Relaxed structures from a DFT study of a Ga vacancy near the interface of SiO2 on the polar faces of Al0.25Ga0.75N

They can include metastable forms and reference structures, such as a clean host or a free molecule. Learned potentials proposed many of the starting structures, and made any amorphous part.

A periodic cell (Al20Ga58H6N75O73Si33, charge +3), relaxed in HSE06:
265
Lattice="11.4786 0 0 -0.4415 11.4701 0 0.8757 -0.6175 24.9292" pbc="T T T"
N 2.358 8.744 0.409
N 8.479 7.132 0.455
N 4.651 11.019 0.531
N 5.427 7.896 0.643
N 9.399 4.134 0.668
N 6.24 4.872 0.727
N 3.307 5.685 0.684
N 0.166 6.411 0.657
N 1.039 3.401 0.812
N 10.726 9.511 0.849
N 7.761 10.285 0.832
N 1.89 0.418 0.937
N 10.347 1.135 0.906
N 7.211 1.88 0.857
N 4.146 2.704 0.915
Al 1.079 9.994 1.017
Ga 10.265 7.621 1.131
Ga 3.838 0.853 1.16
Ga 8.019 5.378 1.221
Ga 1.932 6.979 1.23
Ga 4.121 9.26 1.177
Ga 6.791 0.056 1.318
Ga 11.146 4.685 1.303
Al 5.02 6.152 1.347
Ga 7.208 8.468 1.262
Al 9.45 10.863 1.34
Al 0.546 1.695 1.369
Ga 8.987 2.389 1.382
Ga 2.795 3.966 1.395
Ga 5.916 3.165 1.485
N 1.14 9.908 3.045
Ga 1.972 0.287 3.228
N 3.762 0.84 3.227
N 8.035 5.433 3.225
N 1.97 6.972 3.205
N 10.272 7.667 3.164
N 7.167 8.462 3.23
N 4.13 9.214 3.167
N 6.784 0.069 3.282
N 0.625 1.624 3.285
N 8.973 2.387 3.338
N 2.808 3.973 3.337
N 11.17 4.665 3.262
N 5.004 6.206 3.256
N 9.46 10.775 3.275
N 5.905 3.189 3.402
Ga 10.808 9.459 3.356
Ga 0.188 6.458 3.828
Ga 10.322 1.111 3.87
Ga 7.201 1.855 3.942
Ga 4.117 2.641 3.906
Ga 1.041 3.428 3.903
Ga 9.388 4.202 3.897
Al 6.312 4.968 3.896
Al 3.264 5.735 3.895
Ga 8.502 7.204 3.862
Al 5.423 7.973 3.854
Al 2.426 8.707 3.86
Ga 7.656 10.241 3.865
Ga 4.578 10.983 3.868
N 2.513 8.633 5.697
N 10.296 1.133 5.824
N 0.988 3.453 5.845
N 6.315 4.977 5.795
N 3.228 5.714 5.795
N 0.186 6.471 5.812
N 8.531 7.264 5.823
N 5.448 8.029 5.766
N 7.624 10.302 5.838
N 4.594 10.995 5.846
N 7.165 1.83 5.887
N 4.082 2.625 5.853
N 9.438 4.234 5.853
N 11.117 9.655 5.921
N 0.606 10.171 6.154
Al 11.179 4.729 6.445
Al 1.964 7.021 6.398
Al 4.097 9.217 6.434
Al 6.758 0.071 6.481
Ga 8.903 2.465 6.456
Ga 5.897 3.218 6.487
Ga 2.783 3.967 6.478
Ga 8.045 5.462 6.518
Ga 4.992 6.261 6.497
Ga 7.161 8.496 6.521
Ga 4.019 0.906 6.607
Ga 0.339 1.886 6.631
Ga 10.248 7.496 6.563
Ga 9.196 11.002 6.585
N 11.181 4.682 8.318
N 1.924 6.976 8.294
N 4.167 9.239 8.349
N 6.745 0.109 8.365
N 3.665 0.9 8.435
N 0.637 1.6 8.43
N 8.974 2.387 8.361
N 5.854 3.233 8.425
N 2.801 3.931 8.392
N 10.274 7.791 8.412
N 9.417 10.781 8.408
N 8.03 5.456 8.455
N 5.053 6.253 8.481
N 7.128 8.489 8.464
N 1.039 10.141 8.555
Ga 2.334 8.806 8.888
Ga 7.191 1.914 9.044
Al 4.107 2.713 8.984
Ga 9.412 4.182 9.032
Ga 3.262 5.722 9.042
Ga 0.152 6.481 8.969
Al 1.946 0.357 9.092
Ga 10.28 1.114 9.058
Ga 1.042 3.441 9.092
Al 6.307 4.966 9.149
Ga 8.492 7.25 9.143
Ga 10.812 9.569 9.128
Ga 7.625 10.274 9.06
Ga 4.554 11.008 9.078
Al 5.395 8.015 9.163
N 4.08 2.744 10.794
N 10.293 1.126 10.918
N 9.426 4.114 10.925
N 0.152 6.505 10.87
N 2.36 8.692 10.851
N 7.687 10.309 10.945
N 2.001 0.436 11.034
N 7.245 1.928 10.976
N 0.978 3.329 10.999
N 3.19 5.737 11.01
N 4.521 11.04 11.027
N 6.307 4.943 11.094
N 8.524 7.255 11.057
N 5.335 8.091 11.14
N 10.798 9.594 11.112
Al 1.872 6.976 11.227
Ga 6.782 0.126 11.549
Ga 3.809 1.03 11.583
Al 0.55 1.558 11.607
Al 9.009 2.388 11.585
Ga 5.811 3.1 11.603
Ga 11.18 4.694 11.55
Ga 1.178 10.069 11.553
Ga 9.42 10.839 11.64
Ga 2.744 3.917 11.673
Ga 8.148 5.418 11.681
Ga 7.198 8.552 11.71
Al 3.922 9.344 11.682
Ga 4.959 6.231 11.815
Ga 10.321 7.755 11.774
O 5.037 1.977 13.03
O 2.682 9.761 13.105
O 11.692 0.959 13.201
H 2.789 3.79 13.191
O 6.929 -0.056 13.307
O 9.296 2.141 13.263
O 11.382 5.17 13.269
H 10.528 7.837 13.29
O 8.702 5.24 13.372
O 7.521 8.932 13.462
O 4.949 6.036 13.625
O 9.069 11.052 13.72
Si 10.282 1.101 13.988
Si 7.478 10.418 14.064
Si 10.079 5.242 14.209
O 3.236 7.692 14.589
Si 5.173 2.276 14.658
Si 2.993 9.277 14.687
O 6.357 3.407 14.761
O 4.393 10.019 14.918
Si 4.102 6.359 14.965
O 3.701 2.723 15.139
O 10.16 3.997 15.219
O 2.969 5.225 15.246
O 10.072 6.556 15.179
O 5.574 1.009 15.548
O 10.605 1.462 15.517
O 6.902 10.49 15.577
O 1.138 3.228 15.711
Si 2.666 3.749 15.844
O 1.883 9.553 15.825
O 7.729 5.594 15.873
Si 5.348 10.917 15.863
Si 11.053 2.957 16.04
Si 7.095 4.083 16.058
O 5.005 6.598 16.325
Si 8.919 6.668 16.291
O 8.626 8.267 16.526
O 8.109 3.027 16.737
O 10.916 9.645 16.651
O 5.889 4.288 17.121
Si 0.962 9.39 17.167
O 2.963 3.782 17.408
Si 9.469 9.387 17.354
O 4.846 10.597 17.352
O 10.589 3.071 17.594
O 8.615 10.741 17.634
Si 5.556 5.78 17.651
O 9.431 6.167 17.742
O 1.085 7.931 17.908
Si 9.031 2.974 18.081
O 1.414 10.523 18.259
O 6.887 6.289 18.476
O 4.366 5.648 18.725
Si 3.12 4.613 18.761
Si 5.358 -0.44 18.903
O 8.842 1.592 18.871
Si 8.387 5.776 18.916
O 9.878 8.911 18.855
Si 8.46 0.038 18.951
O 1.815 5.539 19.001
O 8.533 4.167 19.076
O 6.89 -0.094 19.166
O 4.495 0.914 19.159
Si 1.369 7.065 19.27
Si 1.66 -0.365 19.768
O 3.393 3.444 19.836
O 4.418 9.747 19.784
O 2.078 1.184 19.963
O 2.57 7.822 20.049
Si 3.556 1.864 20.087
Si 9.935 9.845 20.181
O 11.176 10.87 20.222
O 8.867 6.501 20.279
O 11.553 6.902 20.256
O 8.647 10.793 20.269
Si 3.238 9.132 20.695
O 2.121 10.29 20.845
Si 10.158 7.133 21.015
O 10.006 8.72 21.33
O 4.249 1.873 21.56
O 5.805 -0.232 22.052
O 3.64 8.733 22.241
O 10.103 6.442 22.532
Si 5.231 1.154 22.579
O 6.151 8.605 23.121
O 5.377 4.214 23.18
O 1.601 7.269 23.222
O 11.491 4.232 23.271
O 2.765 4.643 23.333
O 6.399 1.938 23.394
O 10.177 1.892 23.367
O 8.79 4.11 23.384
O 7.38 6.211 23.358
Ga 6.058 10.347 23.429
O 4.645 6.61 23.505
Si 2.778 8.288 23.528
O 7.798 10.878 23.538
O 1.545 0.809 23.552
Ga 1.207 5.529 23.607
Si 8.942 6.681 23.624
O 8.712 8.274 23.58
Ga 7.024 3.717 23.681
O 10.361 10.285 23.724
O 4.155 0.561 23.771
Ga 11.249 0.563 23.823
Si 10.21 3.44 23.769
Si 4.211 5.056 23.803
Si 6.143 7.204 23.789
O 2.03 9.769 23.891
Si 8.856 9.797 23.984
Si 2.73 -0.098 24.06
H 1.952 2.803 24.717
H 8.046 1.245 24.762
H 5.161 2.17 24.834
H 11.476 9.009 24.761

A periodic cell (Al20Ga58H6N75O73Si33, charge +3), relaxed in HSE06:
265
Lattice="11.4786 0 0 -0.4415 11.4701 0 0.8757 -0.6175 24.9292" pbc="T T T"
N 2.357 8.743 0.409
N 8.477 7.13 0.455
N 4.646 11.019 0.531
N 5.425 7.893 0.644
N 9.398 4.133 0.667
N 6.237 4.87 0.727
N 3.304 5.684 0.683
N 0.166 6.407 0.655
N 1.038 3.398 0.808
N 7.756 10.283 0.837
N 1.888 0.42 0.925
N 10.347 1.137 0.907
N 7.21 1.877 0.857
N 4.143 2.701 0.912
N 10.728 9.509 0.864
Al 1.085 10.002 1.013
Ga 10.262 7.61 1.123
Ga 3.829 0.851 1.168
Ga 8.016 5.374 1.22
Ga 1.931 6.979 1.228
Ga 4.119 9.259 1.178
Ga 6.785 0.056 1.32
Ga 11.146 4.68 1.301
Al 5.017 6.15 1.346
Ga 7.205 8.466 1.263
Al 9.444 10.868 1.336
Al 0.549 1.691 1.369
Ga 8.985 2.388 1.382
Ga 2.794 3.963 1.393
Ga 5.912 3.162 1.483
N 1.143 9.913 3.048
N 3.762 0.841 3.222
N 8.033 5.431 3.225
N 1.967 6.969 3.204
N 10.271 7.663 3.165
N 7.165 8.46 3.231
N 4.128 9.211 3.167
N 6.78 0.068 3.283
Ga 1.97 0.292 3.273
N 0.622 1.627 3.278
N 8.971 2.385 3.338
N 2.807 3.973 3.335
N 11.169 4.662 3.261
N 5.002 6.204 3.256
Ga 10.812 9.456 3.301
N 9.462 10.771 3.284
N 5.904 3.188 3.4
Ga 0.187 6.453 3.825
Ga 10.324 1.113 3.87
Ga 7.198 1.855 3.943
Ga 4.116 2.641 3.909
Ga 1.042 3.426 3.904
Ga 9.388 4.199 3.895
Al 6.309 4.966 3.895
Al 3.262 5.733 3.896
Ga 8.5 7.202 3.858
Al 5.42 7.971 3.853
Al 2.422 8.702 3.863
Ga 7.652 10.241 3.864
Ga 4.574 10.982 3.87
N 2.514 8.631 5.697
N 10.297 1.136 5.825
N 0.99 3.444 5.845
N 6.31 4.973 5.794
N 3.224 5.715 5.796
N 0.184 6.461 5.81
N 8.528 7.264 5.82
N 5.45 8.025 5.765
N 7.611 10.305 5.838
N 4.581 10.995 5.848
N 1.833 0.007 5.912
N 7.165 1.83 5.887
N 4.085 2.627 5.855
N 9.438 4.235 5.853
N 0.902 10.508 6.183
Al 11.186 4.707 6.446
Al 1.96 7.027 6.4
Al 4.102 9.212 6.433
Al 6.73 0.079 6.482
Ga 8.903 2.468 6.457
Ga 5.885 3.208 6.487
Ga 2.785 3.965 6.476
Ga 8.034 5.449 6.519
Ga 4.988 6.258 6.497
Ga 7.158 8.498 6.523
Ga 3.94 0.892 6.582
Ga 0.378 1.853 6.623
Ga 10.233 7.423 6.583
Ga 9.151 11.046 6.596
N 11.181 4.685 8.319
N 1.925 6.977 8.296
N 4.169 9.24 8.349
N 6.747 0.109 8.366
N 3.662 0.9 8.437
N 0.638 1.604 8.442
N 8.974 2.388 8.362
N 5.855 3.234 8.427
N 2.801 3.93 8.393
N 10.276 7.792 8.407
N 9.422 10.783 8.399
N 8.03 5.457 8.455
N 5.053 6.254 8.482
N 7.128 8.489 8.464
N 1.052 10.15 8.572
Ga 2.338 8.805 8.892
Ga 7.19 1.915 9.044
Al 4.108 2.707 8.982
Ga 9.413 4.182 9.034
Ga 3.263 5.719 9.043
Ga 0.16 6.478 8.973
Al 1.951 0.37 9.12
Ga 10.29 1.124 9.06
Ga 1.042 3.438 9.094
Ga 8.488 7.251 9.146
Ga 10.822 9.574 9.11
Ga 7.622 10.275 9.059
Ga 4.548 11.016 9.073
Al 6.306 4.965 9.15
Al 5.394 8.016 9.165
N 4.081 2.744 10.794
N 10.294 1.127 10.921
N 9.427 4.116 10.927
N 0.153 6.508 10.872
N 2.363 8.692 10.856
N 7.69 10.31 10.942
N 7.245 1.929 10.976
N 0.979 3.333 11.004
N 3.192 5.737 11.011
N 4.521 11.042 11.027
N 2.002 0.441 11.052
N 6.308 4.945 11.095
N 8.526 7.256 11.057
N 5.337 8.093 11.141
N 10.798 9.595 11.101
Al 1.874 6.977 11.232
Ga 6.782 0.127 11.547
Ga 1.177 10.069 11.547
Ga 3.815 1.033 11.593
Al 0.55 1.564 11.616
Al 9.008 2.389 11.587
Ga 5.811 3.101 11.602
Ga 11.181 4.697 11.553
Ga 9.423 10.84 11.637
Ga 2.746 3.917 11.675
Ga 8.149 5.419 11.683
Ga 7.199 8.553 11.71
Al 3.925 9.348 11.687
Ga 4.961 6.233 11.817
Ga 10.323 7.76 11.771
O 5.04 1.98 13.033
O 2.69 9.761 13.11
O 11.69 0.968 13.209
H 2.794 3.793 13.193
O 6.929 -0.059 13.304
O 9.292 2.145 13.266
O 11.383 5.18 13.27
H 10.53 7.848 13.287
O 8.704 5.246 13.374
O 7.527 8.933 13.46
O 4.951 6.042 13.626
O 9.07 11.055 13.719
Si 10.278 1.106 13.992
Si 7.481 10.418 14.062
Si 10.081 5.249 14.212
O 3.236 7.693 14.598
Si 5.177 2.278 14.662
Si 2.997 9.279 14.692
O 6.359 3.411 14.766
O 4.399 10.018 14.925
Si 4.104 6.362 14.968
O 3.704 2.722 15.145
O 10.165 4.003 15.22
O 2.974 5.224 15.246
O 10.073 6.563 15.181
O 5.581 1.009 15.548
O 10.601 1.467 15.521
O 6.909 10.491 15.576
O 1.14 3.228 15.712
Si 2.669 3.75 15.846
O 1.886 9.559 15.829
O 7.732 5.598 15.877
Si 5.355 10.918 15.866
Si 11.055 2.96 16.041
Si 7.098 4.087 16.062
O 5.009 6.599 16.327
Si 8.922 6.673 16.295
O 8.629 8.271 16.532
O 8.114 3.031 16.74
O 10.918 9.651 16.656
O 5.893 4.29 17.127
Si 0.964 9.395 17.171
O 2.962 3.788 17.411
Si 9.471 9.392 17.36
O 4.859 10.599 17.357
O 10.593 3.077 17.596
O 8.615 10.744 17.641
Si 5.56 5.783 17.655
O 9.434 6.171 17.746
O 1.087 7.935 17.911
Si 9.035 2.979 18.084
O 1.416 10.527 18.265
O 6.89 6.292 18.48
O 4.368 5.653 18.727
Si 3.122 4.618 18.763
Si 5.363 -0.435 18.907
O 8.847 1.597 18.875
Si 8.39 5.781 18.919
O 9.88 8.916 18.861
Si 8.463 0.044 18.958
O 1.817 5.544 19.006
O 8.538 4.171 19.08
O 6.893 -0.086 19.177
O 4.495 0.917 19.155
Si 1.371 7.07 19.273
Si 1.663 -0.361 19.773
O 3.395 3.448 19.837
O 4.421 9.751 19.786
O 2.081 1.188 19.965
Si 3.56 1.868 20.086
O 2.573 7.827 20.051
Si 9.938 9.85 20.188
O 11.18 10.873 20.23
O 8.87 6.507 20.282
O 11.556 6.908 20.26
O 8.651 10.799 20.275
Si 3.242 9.137 20.698
O 2.126 10.295 20.85
Si 10.161 7.138 21.019
O 10.008 8.725 21.337
O 4.258 1.877 21.555
O 5.809 -0.233 22.05
O 3.641 8.734 22.244
O 10.104 6.444 22.534
Si 5.234 1.153 22.577
O 6.151 8.604 23.123
O 5.377 4.213 23.18
O 1.6 7.265 23.222
O 11.49 4.228 23.27
O 2.765 4.64 23.331
O 6.402 1.936 23.393
O 10.172 1.889 23.368
O 8.79 4.112 23.385
O 7.378 6.21 23.357
Ga 6.054 10.347 23.433
O 1.541 0.803 23.538
O 4.643 6.609 23.505
Si 2.776 8.286 23.528
O 7.797 10.875 23.541
Ga 1.207 5.525 23.603
Si 8.94 6.678 23.623
O 8.71 8.271 23.584
Ga 7.023 3.714 23.68
O 10.361 10.28 23.743
O 4.152 0.56 23.76
Ga 11.249 0.562 23.823
Si 10.208 3.438 23.769
Si 4.21 5.055 23.803
Si 6.141 7.202 23.789
O 2.025 9.765 23.89
Si 8.853 9.794 23.989
Si 2.728 -0.098 24.052
H 1.952 2.8 24.713
H 8.045 1.242 24.761
H 5.156 2.164 24.832
H 11.474 9.013 24.776

A periodic cell (Al20Ga58H6N75O73Si33, charge +2, net moment 1 μB), relaxed in HSE06:
265
Lattice="11.4786 0 0 -0.4415 11.4701 0 0.8757 -0.6175 24.9292" pbc="T T T"
N 2.327 8.767 0.441
N 8.482 7.125 0.466
N 4.61 11.029 0.609
N 9.402 4.117 0.687
N 6.23 4.837 0.746
N 3.3 5.653 0.702
N 0.171 6.376 0.684
N 5.421 7.874 0.681
N 1.886 0.379 0.886
N 7.222 1.859 0.884
N 1.041 3.327 0.876
N 10.761 9.501 0.916
N 7.753 10.273 0.873
N 10.385 1.119 0.975
N 4.129 2.62 0.982
Ga 10.277 7.602 1.145
Ga 8.014 5.355 1.226
Ga 1.935 6.972 1.242
Ga 4.11 9.25 1.21
Al 1.108 10.022 1.197
Ga 11.161 4.635 1.321
Ga 7.204 8.455 1.287
Ga 6.769 0.047 1.359
Ga 3.729 0.786 1.368
Ga 9.002 2.366 1.408
Ga 2.798 3.922 1.42
Al 5.014 6.122 1.365
Al 9.457 10.846 1.369
Al 0.613 1.598 1.508
Ga 5.898 3.122 1.503
N 8.03 5.409 3.232
N 1.974 6.952 3.22
N 10.272 7.638 3.184
N 7.169 8.446 3.246
N 4.126 9.191 3.197
N 1.131 9.914 3.184
N 6.772 0.055 3.315
N 11.175 4.631 3.278
N 5.006 6.181 3.269
N 9.457 10.749 3.319
N 3.67 0.782 3.37
N 0.653 1.56 3.391
N 8.969 2.371 3.358
N 5.89 3.157 3.422
N 2.811 3.948 3.36
Ga 10.804 9.432 3.384
Ga 0.196 6.421 3.823
Ga 10.323 1.104 3.909
Ga 1.047 3.39 3.94
Ga 9.391 4.182 3.905
Al 6.306 4.935 3.903
Al 3.266 5.705 3.902
Ga 8.497 7.179 3.858
Al 5.424 7.951 3.855
Al 2.425 8.679 3.916
Ga 7.65 10.231 3.886
Ga 4.568 10.967 3.923
Ga 1.915 0.192 3.979
Ga 7.199 1.842 3.966
Ga 4.102 2.6 3.962
N 2.564 8.589 5.734
N 6.316 4.945 5.802
N 3.245 5.685 5.803
N 0.206 6.427 5.808
N 8.542 7.252 5.82
N 5.489 8.005 5.763
N 10.31 1.156 5.851
N 7.186 1.831 5.905
N 4.076 2.571 5.903
N 1.005 3.412 5.874
N 9.446 4.233 5.859
N 7.639 10.306 5.859
N 4.602 10.987 5.883
N 1.829 0.149 6.089
Al 11.203 4.658 6.442
Al 1.982 6.993 6.373
Al 4.15 9.21 6.396
Al 6.731 0.092 6.487
Ga 3.706 0.765 6.547
Ga 0.575 1.657 6.533
Ga 8.943 2.453 6.456
Ga 5.866 3.164 6.485
Ga 2.793 3.931 6.466
Ga 8.042 5.435 6.507
Ga 5.006 6.244 6.474
Ga 10.263 7.419 6.534
Ga 7.186 8.503 6.508
Ga 9.232 11.027 6.558
N 0.723 10.547 6.76
N 1.038 10.326 8.141
N 11.18 4.718 8.319
N 1.925 7.002 8.282
N 4.205 9.276 8.32
N 6.77 0.137 8.376
N 0.633 1.66 8.448
N 8.974 2.425 8.368
N 5.873 3.263 8.433
N 2.81 3.955 8.396
N 10.3 7.837 8.361
N 9.424 10.825 8.394
N 3.703 0.935 8.468
N 8.043 5.488 8.45
N 5.068 6.276 8.466
N 7.145 8.515 8.457
Ga 2.378 8.841 8.714
Ga 0.149 6.499 8.933
Ga 10.307 1.18 9.02
Ga 7.203 1.946 9.034
Al 4.131 2.732 8.958
Ga 9.417 4.208 9.022
Ga 3.287 5.731 9.01
Ga 10.794 9.619 9.018
Ga 7.632 10.308 9.035
Ga 4.571 11.067 9.042
Al 1.983 0.51 9.072
Ga 1.037 3.466 9.065
Al 6.319 4.99 9.131
Ga 8.501 7.279 9.116
Al 5.412 8.035 9.131
N 2.331 8.812 10.673
N 4.084 2.796 10.784
N 0.159 6.554 10.837
N 10.294 1.165 10.893
N 9.437 4.152 10.92
N 7.698 10.336 10.927
N 1.998 0.455 10.991
N 7.252 1.964 10.974
N 0.988 3.371 10.996
N 3.194 5.806 10.982
N 8.543 7.292 11.034
N 10.846 9.647 10.994
N 4.534 11.074 11.013
N 6.314 4.983 11.082
Al 1.884 7.064 11.077
N 5.332 8.122 11.11
Ga 6.793 0.161 11.534
Ga 3.827 1.071 11.534
Ga 11.195 4.737 11.531
Al 0.546 1.594 11.574
Al 9.017 2.422 11.569
Ga 5.818 3.136 11.586
Al 3.918 9.376 11.582
Ga 1.189 10.113 11.56
Ga 9.436 10.877 11.567
Ga 2.747 3.976 11.653
Ga 8.156 5.451 11.661
Ga 10.343 7.801 11.714
Ga 7.203 8.584 11.681
Ga 4.963 6.264 11.795
O 5.04 1.994 13.014
O 2.62 9.681 13.033
O 11.706 0.944 13.161
O 9.323 2.16 13.244
H 2.819 3.89 13.172
O 11.357 5.237 13.246
H 10.551 7.983 13.226
O 6.948 -0.015 13.292
O 8.677 5.265 13.364
O 7.506 8.95 13.438
O 4.962 6.067 13.609
O 9.076 11.059 13.704
Si 10.296 1.101 13.956
Si 7.478 10.436 14.04
Si 10.06 5.273 14.19
Si 5.171 2.29 14.638
O 3.267 7.714 14.611
O 6.347 3.428 14.747
Si 2.963 9.283 14.651
O 4.321 10.113 14.84
Si 4.122 6.372 14.956
O 3.694 2.73 15.116
O 10.161 4.025 15.197
O 2.986 5.24 15.231
O 10.049 6.588 15.158
O 5.582 1.035 15.547
O 10.627 1.478 15.481
O 6.865 10.478 15.544
O 1.136 3.258 15.676
Si 2.668 3.764 15.818
O 1.848 9.551 15.785
Si 5.318 10.931 15.827
O 7.719 5.602 15.865
Si 11.053 2.976 16.007
Si 7.09 4.09 16.045
O 5.021 6.595 16.321
Si 8.903 6.682 16.279
O 8.599 8.276 16.517
O 10.9 9.637 16.633
O 8.114 3.033 16.708
O 5.893 4.282 17.12
Si 0.947 9.383 17.146
Si 9.454 9.391 17.34
O 4.82 10.566 17.309
O 2.957 3.787 17.382
O 10.589 3.072 17.563
O 8.61 10.752 17.603
Si 5.556 5.773 17.651
O 9.426 6.179 17.725
O 1.072 7.923 17.887
Si 9.031 2.976 18.054
O 1.408 10.518 18.23
O 6.885 6.284 18.475
Si 3.108 4.604 18.745
O 4.357 5.638 18.714
O 8.826 1.595 18.841
O 9.856 8.915 18.84
Si 5.343 -0.468 18.866
Si 8.448 0.039 18.924
Si 8.391 5.78 18.906
O 1.8 5.528 18.979
O 6.877 -0.112 19.114
O 4.481 0.889 19.099
O 8.541 4.169 19.05
Si 1.361 7.058 19.254
Si 1.664 -0.385 19.752
O 3.38 3.422 19.802
O 4.417 9.727 19.766
O 2.093 1.159 19.955
O 2.582 7.799 20.009
Si 3.572 1.843 20.059
O 11.549 6.91 20.247
Si 9.925 9.848 20.168
O 8.639 10.802 20.242
O 11.173 10.862 20.189
O 8.873 6.501 20.266
Si 3.244 9.098 20.691
O 2.117 10.25 20.811
Si 10.155 7.136 21.02
O 9.998 8.726 21.318
O 4.323 1.867 21.493
O 5.804 -0.269 22.079
O 3.625 8.661 22.225
O 10.084 6.447 22.53
Si 5.231 1.133 22.577
O 5.378 4.19 23.191
O 6.125 8.616 23.203
O 11.47 4.236 23.281
O 2.769 4.632 23.335
O 1.575 7.256 23.259
O 6.406 1.905 23.397
O 10.19 1.868 23.41
O 8.778 4.073 23.401
O 7.382 6.223 23.378
O 1.548 0.812 23.516
O 4.654 6.584 23.541
Si 2.729 8.316 23.538
Ga 6.017 10.362 23.516
Ga 1.212 5.506 23.637
Si 8.939 6.699 23.64
O 8.716 8.29 23.59
O 7.771 10.874 23.59
O 4.128 0.597 23.725
Ga 7.014 3.669 23.708
Si 10.205 3.421 23.793
Si 4.215 5.032 23.823
Si 6.136 7.196 23.831
O 2.01 9.788 23.775
O 10.351 10.291 23.797
Ga 11.288 0.563 23.898
Si 2.727 -0.104 24.047
Si 8.843 9.806 24.032
H 8.059 1.213 24.789
H 1.943 2.658 24.782
H 11.571 9.015 24.824
H 5.106 2 24.896
